Simulation summary

## SrLaAg₂As₂ (P-3m1)
PET-MAD-S 1.6 (machine-learned potential) results
C44: 30.83 GPa
Poisson's ratio (Hill): 0.280
polycrystalline longitudinal elastic wave velocity v_l: 3.831 km s⁻¹
isotropic aggregate V_S: 2.119 km s⁻¹
Debye temperature derived from elastic moduli: 242.0 K